Relaxed structures from a DFT study of interstitial H near the interface of HfO2 on Ge(001)

They can include metastable forms and reference structures, such as a clean host or a free molecule. Learned potentials proposed many of the starting structures, and made any amorphous part.

A periodic cell (Ge88H5Hf37O86, charge +1), relaxed in r2SCAN:
216
Lattice="11.3521 0 0 0 11.3521 0 -0.0988 -0.4446 27.7928" pbc="T T T"
Ge 0.352 2.451 0.486
Ge 8.203 5.507 0.477
Ge 5.876 7.952 0.477
Ge 11.116 8.786 0.452
Ge 2.688 0.068 0.579
Ge 5.14 3.232 0.655
Ge 3.332 5.004 0.692
Ge 8.774 11.288 0.677
Ge 9.854 7.012 1.666
Ge 7.081 9.783 1.723
Ge 4.227 1.375 1.933
Ge 1.472 4.084 1.95
Ge 6.966 4.111 2.019
Ge 4.241 6.893 1.957
Ge 1.326 9.924 1.959
Ge 10.102 1.377 2.065
Ge 11.311 5.603 3.165
Ge 8.504 8.403 3.236
Ge 5.678 11.222 3.21
Ge 8.514 2.748 3.345
Ge 2.797 8.421 3.258
Ge 2.797 2.668 3.449
Ge 5.678 5.597 3.467
Ge 0.028 11.257 3.52
Ge 7.096 1.259 4.696
Ge 9.932 4.22 4.716
Ge 1.38 6.976 4.664
Ge 4.25 9.838 4.691
Ge 4.233 4.132 4.798
Ge 7.114 7.05 4.778
Ge 9.883 9.79 4.76
Ge 1.431 1.314 4.914
Ge 5.689 2.696 6.141
Ge 2.797 5.58 6.134
Ge -0.017 8.374 6.132
Ge 11.325 2.787 6.199
Ge 8.523 5.618 6.175
Ge 5.66 8.446 6.164
Ge 2.877 11.22 6.221
Ge 8.486 11.232 6.16
Ge 4.299 1.311 7.617
Ge 9.894 1.325 7.577
Ge 7.093 4.149 7.551
Ge 1.419 4.193 7.606
Ge 4.213 7.003 7.554
Ge 9.942 7.004 7.62
Ge 1.401 9.786 7.566
Ge 7.086 9.845 7.605
Ge 5.639 5.565 8.95
Ge -0.02 -0.124 8.96
Ge 5.699 -0.104 9.04
Ge 2.858 2.756 8.997
Ge 8.508 2.767 9.002
Ge 0.004 5.589 9.031
Ge 2.795 8.385 9.008
Ge 8.529 8.45 9.025
Ge 1.407 1.303 10.339
Ge 7.067 6.99 10.344
Ge 7.116 1.344 10.43
Ge 9.967 4.152 10.433
Ge 4.229 9.813 10.384
Ge 4.247 4.192 10.456
Ge 1.369 7.015 10.486
Ge 9.953 9.864 10.493
Ge 2.809 -0.095 11.755
Ge 0.034 2.668 11.819
Ge 5.693 2.746 11.84
Ge 8.535 5.643 11.758
Ge 5.626 8.361 11.768
Ge 8.578 0.01 11.889
Ge 2.747 5.558 11.885
Ge 0.002 8.447 11.977
Ge 7.048 9.892 13.073
Ge 4.167 1.351 13.178
Ge 7.3 4.066 13.162
Ge 1.328 4.128 13.308
Ge 4.193 6.959 13.254
Ge 1.492 9.907 13.331
Ge 10.049 1.333 13.421
Ge 9.898 6.979 13.356
Ge 5.904 5.619 14.309
Ge 5.504 -0.199 14.444
Ge 8.188 8.343 14.539
Ge 9.145 3.271 14.644
Ge 10.828 5.085 14.556
Ge 3.176 8.718 14.648
Ge 2.628 2.538 14.687
O 6.758 7.209 14.707
Ge 0.278 0.07 14.877
O 4.365 9.995 15.249
O 1.481 1.331 15.522
H 6.312 0.46 15.577
O 5.857 5.183 16.03
H 11.275 5.352 15.98
O 3.483 2.849 16.167
O 2.549 8.461 16.247
O 7.983 8.796 16.252
O 10.887 10.778 16.302
O 8.76 2.995 16.373
O 2.994 5.646 16.412
O 8.445 5.927 16.679
Hf 6.545 7.11 16.857
O -0.035 7.911 17.034
O 4.933 8.072 17.191
O 4.296 0.545 17.338
O 8.031 0.506 17.452
O 5.747 3.034 17.526
Hf 7.471 4.179 17.458
Hf 1.796 6.907 17.456
Hf 3.947 4.406 17.599
Hf 3.99 9.815 17.57
O 2.055 10.663 17.558
Hf 2.396 1.335 17.691
O 0.219 5.655 17.944
Hf 6.17 1.105 17.967
Hf 0.217 9.723 18.013
Hf 8.132 9.831 18.12
O 2.167 3.347 18.162
Hf 9.783 6.74 18.195
O 6.079 10.279 18.2
Hf 9.697 1.581 18.439
O 5.773 5.629 18.379
O 7.58 7.697 18.527
O 0.474 1.229 18.559
O 9.839 10.922 18.747
O 1.837 8.347 18.901
O 9.822 8.645 18.865
O 8 2.694 18.979
O 10.426 3.48 18.987
O 8.271 5.239 18.974
O 2.743 5.684 18.959
Hf 0.861 4.302 19.328
O 3.941 9.895 19.587
O 2.862 1.144 19.752
O 5.731 0.972 19.873
O 4.223 3.784 19.93
Hf 6.735 6.435 19.933
O 0.508 10.227 20.062
O 7.756 10.22 20.103
O 10.195 6.138 20.178
Hf 9.005 3.992 20.463
O 5.934 8.164 20.504
Hf 0.98 0.88 20.622
O 10.041 1.343 20.569
Hf 5.759 10.254 20.59
Hf 2.406 9.114 20.739
Hf 4.404 2.082 20.911
O 1.226 2.892 20.85
Hf 3.369 5.442 20.913
Hf 9.622 10.42 20.85
O 1.193 5.46 21.099
O 7.802 5.425 21.339
O 3.329 7.38 21.327
O 5.338 5.802 21.544
O 9.537 8.608 21.823
O 10.404 3.866 21.913
Hf 10.939 6.752 21.916
O 4.159 9.579 22.037
O 1.998 10.855 21.967
O 8.01 3 22.061
O 0.887 8.296 22.133
O 5.402 0.378 22.242
O 10.879 -0.133 22.343
O 8.347 0.156 22.368
Hf 5.141 7.809 22.404
O 3.175 1.784 22.493
O 5.295 3.154 22.539
O 2.969 4.464 22.642
O 6.725 9.326 22.618
Hf 9.644 1.788 22.716
Hf 0.958 3.854 22.663
Hf 6.756 4.49 22.773
Hf 3.632 -0.109 23.295
O 9.432 6.505 23.281
O 0.347 2.009 23.406
O 6.781 6.868 23.42
Hf 0.601 9.881 23.409
Hf 8.377 8.311 23.49
Hf 6.795 -0.139 23.734
O 0.359 5.601 23.651
Hf 3.815 3.21 23.997
O 4.529 7.445 24.31
O 2.441 9.845 24.259
O 9.57 3.344 24.417
O 10.322 9.034 24.372
O 9.404 0.909 24.619
O 7.474 4.773 24.649
O 4.999 10.433 24.61
O 1.821 3.669 24.728
O 6.862 1.643 24.811
O 4.93 4.711 24.797
O 3.088 1.384 24.926
Hf 9.531 5.299 24.887
O 7.968 9.883 24.855
O 0.332 -0.222 25.152
Hf 1.107 1.673 25.257
Hf 6.039 6.31 25.258
Hf 1.409 5.706 25.499
O 8.248 7.116 25.5
Hf 3.645 8.86 25.541
Hf 9.75 10.557 25.581
Hf 8.44 2.306 25.749
O 2.138 7.511 25.661
O 10.958 5.717 26.234
H 8.465 7.617 26.292
O 11.044 2.358 26.645
O 5.241 7.827 26.626
O 8.624 4.079 26.909
O 2.592 4.976 26.939
H 0.359 8.016 26.93
O 8.557 0.508 27.001
H 5.5 2.403 27.03
O 3.328 9.944 27.202
O 6.763 6.102 27.539
O 1.553 0.906 27.564
O 9.832 9.658 27.57

A periodic cell (Ge88H5Hf37O86, charge -1), relaxed in r2SCAN:
216
Lattice="11.3521 0 0 0 11.3521 0 -0.0988 -0.4446 27.7928" pbc="T T T"
Ge 8.214 5.427 0.273
Ge 0.425 2.499 0.508
Ge 5.89 7.904 0.482
Ge 11.053 8.781 0.491
Ge 2.71 0.064 0.629
Ge 8.737 11.294 0.641
Ge 5.167 3.279 0.74
Ge 3.345 5.02 0.701
Ge 9.791 6.987 1.734
Ge 7.109 9.756 1.744
Ge 4.239 1.4 1.968
Ge 10.063 1.433 2
Ge 1.493 4.132 1.998
Ge 6.99 4.245 2.044
Ge 4.22 6.92 1.981
Ge 1.303 9.929 1.963
Ge 11.321 5.657 3.208
Ge 5.698 11.229 3.217
Ge 8.509 2.812 3.325
Ge 8.524 8.426 3.296
Ge 2.786 8.455 3.277
Ge 0 -0.038 3.479
Ge 2.816 2.704 3.483
Ge 5.662 5.649 3.51
Ge 7.117 1.295 4.689
Ge 9.94 4.244 4.73
Ge 1.4 6.998 4.704
Ge 4.254 9.864 4.703
Ge 4.241 4.167 4.836
Ge 7.105 7.093 4.817
Ge 9.893 9.845 4.777
Ge 1.412 1.342 4.907
Ge 5.703 2.716 6.149
Ge -0.011 8.41 6.141
Ge 8.492 -0.077 6.177
Ge 11.322 2.811 6.214
Ge 2.804 5.606 6.173
Ge 8.52 5.639 6.186
Ge 5.654 8.48 6.197
Ge 2.866 11.249 6.216
Ge 4.295 1.335 7.615
Ge 9.896 1.353 7.6
Ge 1.414 4.216 7.626
Ge 7.099 4.168 7.566
Ge 4.22 7.025 7.584
Ge 9.941 7.032 7.622
Ge 1.405 9.812 7.577
Ge 7.089 9.881 7.619
Ge -0.019 -0.104 8.972
Ge 5.692 -0.078 9.049
Ge 2.858 2.775 9.004
Ge 8.509 2.79 9.023
Ge -0.008 5.612 9.043
Ge 5.645 5.58 8.968
Ge 2.791 8.405 9.022
Ge 8.529 8.474 9.032
Ge 1.407 1.322 10.348
Ge 7.113 1.362 10.443
Ge 7.076 7.005 10.353
Ge 4.228 9.829 10.391
Ge 4.247 4.203 10.466
Ge 9.963 4.171 10.453
Ge 1.361 7.033 10.495
Ge 9.956 9.879 10.504
Ge 2.801 -0.087 11.758
Ge 0.033 2.682 11.832
Ge 8.529 5.656 11.78
Ge 5.628 8.375 11.767
Ge 8.578 0.022 11.896
Ge 5.689 2.756 11.855
Ge 2.739 5.568 11.886
Ge -0.002 8.458 11.995
Ge 7.052 9.898 13.077
Ge 4.16 1.351 13.18
Ge 7.289 4.079 13.181
Ge 4.19 6.968 13.239
Ge 1.325 4.141 13.32
Ge 1.487 9.924 13.346
Ge 10.044 1.343 13.433
Ge 9.896 6.986 13.375
Ge 5.877 5.624 14.317
Ge 5.507 -0.194 14.446
Ge 8.177 8.338 14.545
Ge 10.823 5.088 14.571
Ge 3.186 8.726 14.63
Ge 2.624 2.54 14.679
Ge 9.136 3.278 14.658
O 6.747 7.205 14.717
Ge 0.266 0.076 14.901
O 4.4 9.971 15.247
O 1.475 1.342 15.524
H 6.322 0.477 15.568
O 5.806 5.189 16.034
H 11.272 5.344 15.997
O 3.539 2.84 16.119
O 2.575 8.453 16.226
O 2.973 5.621 16.349
O 7.978 8.784 16.252
O 10.872 10.786 16.327
O 8.759 2.986 16.378
O 8.433 5.897 16.681
Hf 6.548 7.097 16.873
O 0.007 7.903 17.007
O 4.91 8.013 17.233
O 4.291 0.524 17.317
Hf 1.817 6.899 17.429
O 8.061 0.495 17.462
O 5.774 3 17.492
Hf 7.481 4.159 17.498
Hf 3.966 4.394 17.539
O 2.056 10.645 17.525
Hf 3.996 9.782 17.574
Hf 2.399 1.306 17.696
Hf 6.174 1.064 17.931
O 0.236 5.647 17.937
Hf 0.229 9.706 18.028
O 2.165 3.331 18.084
Hf 8.153 9.817 18.128
O 6.088 10.253 18.111
Hf 9.798 6.71 18.198
O 5.829 5.589 18.377
Hf 9.706 1.565 18.471
O 7.589 7.682 18.529
O 0.469 1.222 18.552
O 9.832 8.628 18.783
O 9.836 10.913 18.826
O 2.785 5.673 18.884
O 1.869 8.34 18.887
O 8.007 2.69 19.007
O 10.426 3.485 18.98
O 8.312 5.228 18.995
Hf 0.878 4.257 19.288
O 3.958 9.895 19.588
O 2.855 1.12 19.728
O 5.737 0.934 19.834
O 4.216 3.748 19.821
Hf 6.765 6.415 19.948
O 0.571 10.223 20.047
O 7.726 10.176 20.092
O 10.203 6.193 20.177
Hf 9.02 3.97 20.503
O 5.932 8.14 20.495
Hf 0.97 0.865 20.637
O 10.052 1.394 20.587
Hf 5.749 10.222 20.619
Hf 4.417 2.072 20.848
O 1.25 2.878 20.829
Hf 3.393 5.429 20.833
Hf 2.41 9.121 20.755
Hf 9.551 10.454 20.935
O 1.221 5.454 21.008
O 3.319 7.356 21.319
O 7.797 5.37 21.351
O 5.336 5.777 21.469
O 9.56 8.64 21.847
O 10.447 3.88 21.914
Hf 11.012 6.793 21.897
O 2.012 10.875 21.978
O 0.917 8.362 22.149
O 4.141 9.543 22.055
O 5.416 0.33 22.2
O 8.061 3.004 22.162
O 8.353 0.161 22.306
O 10.905 -0.078 22.35
O 5.348 3.149 22.39
Hf 5.135 7.756 22.394
O 3.234 1.771 22.464
O 3.036 4.401 22.518
Hf 1.017 3.898 22.636
O 6.71 9.271 22.634
Hf 9.701 1.844 22.756
Hf 6.724 4.504 22.833
O 9.526 6.5 23.242
Hf 3.645 -0.105 23.299
O 6.788 6.726 23.317
O 0.374 2.076 23.427
O 0.581 5.71 23.539
Hf 0.589 9.927 23.462
Hf 8.36 8.261 23.554
Hf 6.815 -0.113 23.72
Hf 3.91 3.188 23.923
O 4.643 7.526 24.337
O 2.419 9.924 24.331
O 10.327 9.084 24.402
O 9.64 3.46 24.498
O 5.07 4.751 24.526
O 9.157 0.984 24.581
O 5.011 10.442 24.604
O 6.553 1.704 24.668
O 1.944 3.712 24.655
O 7.51 4.582 24.839
O 7.95 9.898 24.806
O 3.138 1.404 24.904
Hf 9.507 5.465 24.938
O 0.234 -0.079 25.139
Hf 1.17 1.745 25.27
Hf 6.162 6.381 25.288
O 8.146 7.103 25.349
Hf 1.525 5.735 25.437
Hf 8.144 2.531 25.547
O 2.238 7.537 25.642
Hf 3.71 8.92 25.562
Hf 9.668 10.639 25.586
O 11.079 5.752 26.138
O 5.279 7.876 26.648
O -0.05 2.576 26.677
O 8.425 0.402 26.935
O 2.703 4.983 26.903
H 8.987 5.612 26.947
H 0.332 7.975 26.998
H 5.437 2.447 27.095
O 3.384 9.968 27.246
O 8.215 3.326 27.353
O 6.608 5.977 27.498
O 1.575 0.883 27.602
O 9.872 9.71 27.58

A periodic cell (Ge88H5Hf37O86, charge -1), relaxed in r2SCAN:
216
Lattice="11.3521 0 0 0 11.3521 0 -0.0988 -0.4446 27.7928" pbc="T T T"
Ge 8.536 0.478 0.512
Ge 0.436 2.488 0.515
Ge 8.206 5.56 0.539
Ge 5.94 8.024 0.512
Ge 2.633 -0.011 0.632
Ge 10.532 9.052 0.639
Ge 5.077 3.224 0.7
Ge 3.32 5.039 0.789
Ge 7.252 9.874 1.633
Ge 9.963 6.924 1.745
Ge 1.208 9.774 1.878
Ge 4.201 1.318 1.958
Ge 6.957 4.094 2.002
Ge 4.273 6.95 1.978
Ge 10.083 1.466 2.06
Ge 1.515 4.058 2.066
Ge 8.529 8.371 3.212
Ge 5.714 11.166 3.178
Ge 11.281 5.488 3.272
Ge 2.774 8.432 3.252
Ge 8.522 2.793 3.393
Ge 0.028 11.245 3.434
Ge 2.833 2.625 3.512
Ge 5.693 5.601 3.463
Ge 7.092 1.247 4.676
Ge 1.381 6.949 4.66
Ge 4.251 9.826 4.686
Ge 9.892 9.792 4.722
Ge 4.26 4.132 4.812
Ge 9.923 4.186 4.839
Ge 7.119 7.06 4.787
Ge 1.392 1.277 4.91
Ge 5.708 2.684 6.143
Ge 2.799 5.57 6.136
Ge -0.014 8.371 6.111
Ge 8.489 11.218 6.141
Ge 8.508 5.631 6.216
Ge 5.648 8.43 6.171
Ge 2.868 11.204 6.211
Ge 11.32 2.731 6.253
Ge 4.294 1.302 7.602
Ge 9.89 1.276 7.605
Ge 7.096 4.133 7.566
Ge 1.425 4.176 7.609
Ge 4.212 6.984 7.562
Ge 9.951 7.015 7.624
Ge 1.405 9.765 7.563
Ge 7.09 9.831 7.593
Ge 5.699 -0.115 9.025
Ge 2.865 2.744 8.995
Ge 8.515 2.75 9.009
Ge 5.639 5.549 8.956
Ge 0.009 5.581 9.025
Ge 2.796 8.368 9.009
Ge 8.537 8.454 9.027
Ge -0.014 11.191 8.974
Ge 1.412 1.288 10.333
Ge 7.076 6.983 10.331
Ge 7.114 1.33 10.425
Ge 9.977 4.139 10.431
Ge 4.231 9.803 10.376
Ge 4.247 4.178 10.458
Ge 1.372 7.002 10.487
Ge 9.962 9.846 10.51
Ge 8.544 5.639 11.745
Ge 2.812 -0.107 11.753
Ge 0.044 2.651 11.818
Ge 5.693 2.732 11.834
Ge 5.634 8.353 11.752
Ge 8.587 0.004 11.882
Ge 2.75 5.544 11.883
Ge 0.012 8.43 11.986
Ge 7.302 4.062 13.137
Ge 7.059 9.884 13.056
Ge 4.171 1.338 13.177
Ge 4.203 6.951 13.236
Ge 1.335 4.114 13.306
Ge 1.494 9.904 13.341
Ge 10.051 1.32 13.422
Ge 9.908 6.965 13.355
Ge 5.914 5.614 14.29
Ge 5.526 -0.204 14.433
Ge 10.829 5.065 14.546
Ge 8.203 8.343 14.523
Ge 9.137 3.266 14.614
Ge 3.2 8.716 14.625
Ge 2.632 2.523 14.683
O 6.769 7.208 14.687
Ge 0.273 0.06 14.898
O 4.404 9.976 15.242
O 1.483 1.324 15.53
H 6.337 0.458 15.565
O 5.874 5.18 16.011
H 11.28 5.315 15.971
O 3.512 2.827 16.152
O 2.598 8.45 16.231
O 7.988 8.806 16.231
O 8.733 2.998 16.331
O 10.886 10.775 16.335
O 3.019 5.622 16.38
O 8.474 5.93 16.65
Hf 6.573 7.108 16.831
O 0.027 7.901 17.002
O 4.949 8.038 17.209
O 4.314 0.53 17.32
Hf 1.841 6.898 17.429
O 8.081 0.5 17.475
O 5.778 3.014 17.5
Hf 7.493 4.174 17.454
O 2.077 10.645 17.535
Hf 3.974 4.38 17.573
Hf 4.016 9.794 17.553
Hf 2.417 1.313 17.691
Hf 6.195 1.083 17.935
O 0.265 5.639 17.915
Hf 0.245 9.706 18.03
O 2.178 3.33 18.133
Hf 8.171 9.819 18.126
Hf 9.834 6.708 18.158
O 6.107 10.269 18.154
O 5.834 5.604 18.354
Hf 9.724 1.557 18.491
O 7.6 7.707 18.497
O 0.491 1.197 18.561
O 9.852 8.611 18.789
O 9.856 10.899 18.834
O 8.338 5.253 18.942
O 2.78 5.671 18.921
O 1.877 8.333 18.887
O 8.04 2.719 18.976
O 10.475 3.474 18.96
Hf 0.901 4.297 19.318
O 3.964 9.895 19.569
O 2.877 1.131 19.738
O 5.752 0.966 19.838
O 4.237 3.761 19.852
Hf 6.781 6.451 19.896
O 0.572 10.21 20.063
O 7.755 10.194 20.102
O 10.267 6.118 20.162
Hf 9.083 4.022 20.446
O 5.951 8.166 20.473
Hf 0.983 0.87 20.622
O 10.071 1.392 20.591
Hf 5.764 10.245 20.585
Hf 2.433 9.107 20.732
O 1.261 2.88 20.849
Hf 4.427 2.081 20.878
Hf 3.413 5.426 20.874
Hf 9.581 10.432 20.944
O 1.254 5.454 21.072
O 7.868 5.459 21.289
O 3.356 7.362 21.318
O 5.379 5.793 21.446
O 9.533 8.585 21.839
O 10.467 3.909 21.919
Hf 10.992 6.733 21.928
O 8.061 3.04 22.032
O 4.173 9.564 22.03
O 2.03 10.861 21.967
O 0.92 8.304 22.109
O 5.439 0.347 22.2
O 8.38 0.176 22.332
O 10.906 -0.089 22.372
O 5.346 3.204 22.429
Hf 5.17 7.788 22.377
O 3.237 1.771 22.482
O 3.07 4.42 22.581
O 6.739 9.278 22.634
Hf 1.053 3.881 22.666
Hf 6.775 4.547 22.696
Hf 9.663 1.902 22.775
Hf 3.67 -0.103 23.296
O 9.508 6.425 23.293
O 6.78 6.728 23.328
Hf 0.664 9.892 23.396
O 0.323 2.123 23.486
O 0.568 5.666 23.62
Hf 8.368 8.21 23.562
Hf 6.835 -0.108 23.721
Hf 3.961 3.173 24.001
O 4.668 7.54 24.314
O 10.381 9.031 24.318
O 2.47 9.879 24.295
O 9.487 3.407 24.427
O 8.985 1.019 24.644
O 6.447 1.762 24.616
O 5.041 10.443 24.605
O 1.988 3.685 24.695
O 7.35 4.586 24.672
O 7.952 9.862 24.808
O 3.171 1.378 24.919
O 4.852 4.772 24.853
O 0.316 -0.076 25.016
Hf 9.345 5.362 25
Hf 1.203 1.732 25.301
Hf 6.092 6.357 25.297
Hf 9.745 10.652 25.349
Hf 1.629 5.717 25.435
O 8.145 7.005 25.404
Hf 7.973 2.566 25.609
O 2.322 7.486 25.608
Hf 3.76 8.936 25.566
O 11.051 5.817 26.189
O -0.033 2.584 26.677
O 5.267 7.848 26.654
O 8.635 4.287 26.851
H 5.354 2.469 27.034
O 2.475 4.993 27.057
H 10.949 6.12 27.106
H 11.121 8.244 27.078
O 7.867 1.333 27.241
O 3.376 9.971 27.221
O 9.679 10.614 27.271
O 1.554 0.852 27.578
O 6.733 6.109 27.609

A periodic cell (Ge88H5Hf37O86, charge -1), relaxed in r2SCAN:
216
Lattice="11.3521 0 0 0 11.3521 0 -0.0988 -0.4446 27.7928" pbc="T T T"
Ge 11.115 8.843 0.326
Ge 0.385 2.452 0.471
Ge 8.2 5.526 0.508
Ge 5.894 7.959 0.492
Ge 2.699 0.045 0.601
Ge 8.185 0.51 0.728
Ge 5.146 3.258 0.709
Ge 3.325 5.017 0.686
H 6.983 1.454 1.041
Ge 9.884 7.061 1.608
Ge 7.14 9.807 1.668
Ge 4.227 1.373 1.949
Ge 4.226 6.92 1.947
Ge 1.302 9.893 1.93
Ge 10.039 1.377 1.979
Ge 1.475 4.089 1.953
Ge 6.979 4.138 2.065
Ge 11.3 5.629 3.132
Ge 8.524 8.418 3.189
Ge 5.686 11.19 3.193
Ge 2.787 8.442 3.251
Ge 2.794 2.68 3.449
Ge 8.562 2.788 3.363
Ge -0.013 11.267 3.433
Ge 5.662 5.634 3.465
Ge 1.375 6.986 4.643
Ge 7.099 1.274 4.659
Ge 9.937 4.273 4.727
Ge 9.879 9.808 4.727
Ge 4.239 9.856 4.687
Ge 4.233 4.146 4.79
Ge 7.114 7.091 4.752
Ge 1.384 1.319 4.866
Ge 5.695 2.704 6.119
Ge 2.788 5.591 6.118
Ge -0.022 8.391 6.105
Ge 8.48 11.248 6.132
Ge 11.317 2.808 6.181
Ge 8.512 5.657 6.167
Ge 5.655 8.468 6.152
Ge 2.846 11.24 6.189
Ge 7.091 4.165 7.53
Ge 4.21 7.012 7.533
Ge 1.393 9.798 7.546
Ge 4.285 1.325 7.585
Ge 9.888 1.337 7.554
Ge 1.415 4.204 7.592
Ge 9.938 7.031 7.606
Ge 7.085 9.865 7.587
Ge -0.026 -0.112 8.94
Ge 5.633 5.574 8.931
Ge 5.686 -0.09 9.016
Ge 2.855 2.767 8.977
Ge 8.503 2.779 8.983
Ge -0.004 5.602 9.013
Ge 2.79 8.394 8.986
Ge 8.527 8.475 9.01
Ge 1.405 1.311 10.319
Ge 7.067 7.005 10.316
Ge 7.109 1.353 10.409
Ge 4.239 4.199 10.436
Ge 9.964 4.157 10.418
Ge 4.223 9.818 10.364
Ge 1.365 7.024 10.47
Ge 9.953 9.878 10.481
Ge 2.8 -0.096 11.737
Ge 8.528 5.657 11.731
Ge 5.627 8.369 11.745
Ge 0.035 2.67 11.806
Ge 5.68 2.749 11.817
Ge 8.577 0.02 11.873
Ge 2.741 5.562 11.869
Ge 0.002 8.457 11.967
Ge 7.283 4.082 13.121
Ge 7.051 9.897 13.056
Ge 4.157 1.349 13.157
Ge 4.194 6.964 13.227
Ge 1.326 4.129 13.3
Ge 9.895 6.984 13.337
Ge 1.486 9.921 13.334
Ge 10.048 1.335 13.413
Ge 5.892 5.621 14.293
Ge 5.511 -0.189 14.426
Ge 10.814 5.084 14.534
Ge 8.188 8.343 14.525
Ge 9.119 3.282 14.592
Ge 3.192 8.726 14.619
Ge 2.627 2.533 14.674
O 6.763 7.203 14.691
Ge 0.272 0.075 14.905
O 4.398 9.982 15.231
O 1.487 1.334 15.525
H 6.323 0.478 15.552
O 5.845 5.176 16.007
H 11.263 5.34 15.96
O 3.564 2.841 16.094
O 2.594 8.441 16.217
O 7.996 8.789 16.234
O 8.701 2.993 16.292
O 3.007 5.616 16.341
O 10.89 10.778 16.334
O 8.464 5.908 16.659
Hf 6.576 7.089 16.848
O 0.026 7.893 17.008
O 4.948 8.027 17.197
O 4.322 0.523 17.332
Hf 1.843 6.887 17.421
O 8.092 0.478 17.481
O 5.782 2.999 17.492
Hf 7.493 4.152 17.467
Hf 3.989 4.381 17.53
O 2.084 10.626 17.523
Hf 4.025 9.782 17.566
Hf 2.424 1.285 17.726
O 0.267 5.624 17.903
Hf 6.21 1.073 17.951
Hf 0.255 9.692 18.036
O 2.202 3.311 18.085
Hf 8.173 9.798 18.135
O 6.108 10.256 18.142
Hf 9.834 6.691 18.178
O 5.844 5.591 18.354
Hf 9.737 1.527 18.512
O 7.599 7.687 18.51
O 0.496 1.182 18.568
O 9.857 8.595 18.809
O 10.462 3.459 18.95
O 2.816 5.654 18.878
O 1.888 8.312 18.887
O 9.859 10.872 18.851
O 8.035 2.69 18.964
O 8.329 5.232 18.959
Hf 0.908 4.251 19.279
O 3.967 9.872 19.581
O 2.883 1.102 19.75
O 4.252 3.731 19.849
O 5.759 0.937 19.851
Hf 6.786 6.42 19.924
O 0.612 10.198 20.047
O 7.741 10.145 20.104
O 10.249 6.126 20.158
Hf 9.078 4.006 20.461
O 5.963 8.139 20.503
O 10.078 1.374 20.596
Hf 5.752 10.22 20.6
Hf 0.99 0.835 20.67
O 1.258 2.857 20.81
Hf 3.415 5.411 20.837
Hf 2.425 9.085 20.759
Hf 4.439 2.062 20.889
O 1.264 5.429 20.992
Hf 9.564 10.369 20.957
O 7.865 5.425 21.325
O 3.355 7.336 21.327
O 5.38 5.759 21.459
O 10.473 3.942 21.902
Hf 10.995 6.726 21.93
O 9.539 8.552 21.886
O 8.076 2.999 22.038
O 4.181 9.527 22.047
O 2.03 10.831 21.989
O 0.9 8.315 22.131
O 5.448 0.302 22.219
O 10.914 -0.146 22.338
O 8.365 0.114 22.307
Hf 5.177 7.74 22.4
O 3.233 1.733 22.471
O 5.357 3.133 22.475
O 3.064 4.372 22.521
Hf 1.037 3.877 22.613
Hf 9.678 1.817 22.739
Hf 6.785 4.484 22.749
O 6.761 9.208 22.706
Hf 3.667 -0.136 23.303
O 0.366 2.039 23.373
O 9.561 6.422 23.357
O 6.783 6.678 23.367
O 0.679 5.713 23.501
Hf 0.595 9.874 23.463
Hf 8.4 8.188 23.647
Hf 6.852 -0.194 23.742
Hf 3.885 3.181 23.971
O 4.624 7.48 24.324
O 2.438 9.875 24.314
O 9.564 3.375 24.403
O 10.332 9.047 24.42
O 9.199 0.935 24.553
O 1.896 3.675 24.649
O 5.024 10.409 24.617
O 6.643 1.633 24.71
O 7.389 4.51 24.705
O 4.89 4.716 24.78
O 3.126 1.379 24.915
O 7.968 9.847 24.9
O 0.262 -0.129 25.118
Hf 9.385 5.349 25.058
Hf 1.147 1.706 25.233
Hf 6.092 6.292 25.291
Hf 1.476 5.707 25.428
O 8.137 6.966 25.458
Hf 8.213 2.428 25.58
O 2.222 7.5 25.647
Hf 3.7 8.871 25.555
Hf 9.712 10.587 25.661
O 11.02 5.703 26.134
O 11.222 2.483 26.632
O 5.246 7.803 26.645
O 8.51 0.646 26.884
O 8.623 4.097 26.93
O 2.603 4.94 26.918
H 0.512 7.886 26.966
H 5.517 2.445 27.079
O 3.385 9.937 27.235
O 9.992 9.707 27.48
O 1.567 0.867 27.578
O 6.697 6.04 27.599
